According to r2SCAN, Fe_i at the interstitial-type Frank partial in elemental silicon (Si) (space group Fd-3m) (Burgers vector 1/3⟨111⟩, line along ⟨110⟩, fault plane (111), core structure: 5/7 ring, with every atom fourfold, one defect per 15.4 Å of line) (remark: this method missed its lab check; an electronic state is unsure) has a dislocation binding energy of the defect with charge +1, positive if attractive of 0.63 eV and a dislocation binding energy of the defect with charge 0, positive if attractive of 0.53 eV.